When AgCu2Al2In2 (Amm2) is calculated with HSE06, the average DOS within approximately ±0.4 eV of the Fermi level is 0.311 states/eV per atom. We ran PBEsol on W4Os8Ga3Sn (I4/mmm, No. 139) and found that its volume is 14.6 Å³/atom. We ran r2SCAN on tetragonal perovskite SnTiO3 (P4mm) and found that its unit cell dimension a is 3.805 Å and its cell length c is 4.579 Å. When a neutral vacancy on the rubidium sublattice in Rb2CuTaS4 (Fddd, No. 70) (32-atom supercell, referenced to the pure elements) is calculated with LDA (remark: doubtful: it includes the strain energy of another functional's geometry), the formation energy E_f is 3.91 eV.